Computed values

MgCa$_5$(11$\bar{2}$0) surface (P$\bar{6}$m2), 5.7 Å film; DFT-r2SCAN; calculated VBM–CBM gap: 0.0 eV
Ga$_2$Sc$_5$YN$_8$ (Cm), neutral V$_\text{Ga}$ (5-fold site), 48-atom cell, from the pure elements; DFT-PBEsol; E$_{form}$: 5.0 eV